Calculated properties

* KSbClF3 (space group Pbca): r²SCAN low-frequency dielectric constant 9.1
* zinc selenite (space group Pbca): r²SCAN low-frequency dielectric constant 9.0
* Rb2SnO2 (space group P212121): r²SCAN low-frequency dielectric constant 8.7
* iron(II) ultraphosphate (space group P-1): r2SCAN+U and HSE06 low-frequency dielectric constant 5.3